SOGGA11 gives Cd replacing In (Cd<sub>In</sub>) (next to 3 Bi, 6 In and 3 Sn) in monoclinic Bi1 In3 Sn1 (C2/m) (1 out of 18) (remark: doubtful: it includes the strain energy of another functional's geometry) a ΔE<sub>sub</sub> of 0.22 eV. optB88-vdW gives orthorhombic Hf2 N1 (Pnnm) a density of states N(E) averaged over approximately E<sub>F</sub> ± 0.2 eV of 0.445 states/eV per atom. DFT-PBEsol gives tetragonal Ag1 In2 P1 Se2(100) (I-4m2) (6.3 Å thick) a surface energy γ of 0.54 J m⁻². DFT-PBEsol predicts that Mn substituting for Al in Ta2AlC MAX phase (P63/mmc) (25% Mn) has an a of 3.057 Å, a lattice parameter c of 13.65 Å, a mean dopant-site bond length (CN = 12) of 2.839 Å and a ΔV<sub>atom</sub>/V<sub>atom</sub> of -2.137 %. DFT-PBEsol gives Sc replacing Ga (Sc<sub>Ga</sub>) (2-fold site) in tetragonal Fe1 Ga3 (P4<sub>2</sub>/mnm) (1 out of 24) a ΔE<sub>sub</sub> of -0.04 eV. hybrid DFT (HSE06) predicts that a nanosheet of Ni2 Ta1 Te3 has a WF of 4.79 eV. r2SCAN+D3(BJ) predicts that a neutral O vacancy defect (v<sub>O</sub>) (site 2 of 2) in rhombohedral Cd2 Hf1 O6 Sn1 (R3) (30-atom supercell, referenced to the pure elements) (remark: doubtful: a label or description may not fit the structure that was computed) has an E<sub>form</sub> of 4.36 eV. DFT-PBEsol gives orthorhombic Fe2 Rb1 Te3 (C222<sub>1</sub>) a density of states N(E) averaged over approximately E<sub>F</sub> ± 0.4 eV of 0.803 states/eV per atom and a largest atomic spin magnetic moment of 2.235 Bohr magnetons. PBEsol+DMFT gives the (100) surface of α-V2O5 (Pmmn) (3.5 Å film) a largest screened d-shell local moment in the paramagnetic phase of 0.000 Bohr magnetons and a highest instantaneous on-site magnetic moment of the d electrons of 1.477 Bohr magnetons. rVV10 predicts that Sb substituting for S (site 7 of 7) in Ta2W2S7Se (Cm) (1 in 21) has a density of states N(E) averaged over approximately E<sub>F</sub> ± 0.4 eV of 0.376 states/eV per atom. HSEsol gives Si replacing Al (Si<sub>Al</sub>) (4-fold site) in orthorhombic Ag4 Al3 La2 Zn1 (C222) (1 out of 9) a density of states N(E) averaged over approximately E<sub>F</sub> ± 0.4 eV of 0.506 states/eV per atom. In experiments on O2 Zr1 (baddeleyite, P21/c), the formation enthalpy is -1100.6 kJ/mol. hybrid DFT (HSE06) predicts that orthorhombic O2 Zr1 (Pbcn) has an E<sub>form</sub> of -3.57 eV atom⁻¹. HSEsol predicts that Be3HgMg2Te6 (Cm) has a theoretical energy gap of 1.68 eV. PET-OMat-S (machine-learned potential) predicts that Zn replacing Li (Zn<sub>Li</sub>) in monoclinic F1 Li1 O4 Si1 Sr2 (P2<sub>1</sub>/m) (1 out of 4) has a ΔE<sub>sub</sub> of 3.76 eV. DFT (r2SCAN) gives tetragonal Co1 Ru1 Si2 Sr2 (P-4m2) a C<sub>33</sub> of 29.28 GPa, a C<sub>44</sub> of 18.19 GPa, a Poisson's ratio (Voigt–Reuss–Hill average) of 0.179, an isotropic aggregate V<sub>P</sub> of 4.160 km/s, an aggregate shear-wave velocity V<sub>S</sub> of 2.602 km/s and a Θ<sub>D</sub> (elastic) of 294.6 K. DFT (r2SCAN) gives Mn2CoAl (P4mm) a density of states N(E) averaged over approximately E<sub>F</sub> ± 0.2 eV of 0.554 states/eV per atom, a mean Fermi velocity ⟨v<sub>F</sub>⟩ of 3.245 10⁵ m/s, a spin polarization near E<sub>F</sub> of -19.01 % and a largest atomic spin magnetic moment of 3.398 Bohr magnetons. optB88-vdW gives MgRh4Zn3 (R-3m) a density of states N(E) averaged over approximately E<sub>F</sub> ± 0.4 eV of 0.830 states/eV per atom. DFT (r2SCAN) predicts that a thin film exposing the (100) face of Mo4 Zr1 (around 7 Å thick, {210} surface in the parent cubic setting) has a WF of 4.34 eV. DFT (r2SCAN) predicts that cubic Au1 Bi1(110) (Fm-3m) (6.2 Å thick) (remark: doubtful) has a density of states N(E) averaged over approximately E<sub>F</sub> ± 0.2 eV of 0.399 states/eV per atom. DFT (LDA) gives monoclinic Cu2 Ga2 S2 Se3 Zn1 (Cm) a hole effective mass (harmonic mean over directions) of 0.202 m0 and an excess enthalpy over a mechanical mixture of Cm Cu<sub>2</sub>ZnGa<sub>2</sub>S<sub>5</sub> and Cm Cu<sub>2</sub>ZnGa<sub>2</sub>Se<sub>5</sub> of -1.511 meV/atom. DFT-PBEsol gives Cl replacing Te (Cl<sub>Te</sub>) in chalcopyrite AgAlTe<sub>2</sub> (1 out of 16) a ΔE<sub>sub</sub> of 0.58 eV. r2SCAN+D3(BJ) predicts that a neutral P vacancy defect (v<sub>P</sub>) (site 4 of 5) in monoclinic P5 Sb1 (Cm) (60-atom supercell) has an avg. 1NN radial relaxation around the defect (+ outward, − inward) of -0.273 Å and a maximum change in position of a host atom of 0.401 Å. TM gives rhombohedral Mo1 Ta4(10-11) (R-3m) (11.5 Å thick) (remark: doubtful: it includes the strain energy of another functional's geometry) a surface energy γ of 3.38 J m⁻². hybrid DFT (HSE06) gives orthorhombic In1 Ir2 O7 Y1 (Imma) an average volume per atom of 11.5 Å^3/atom.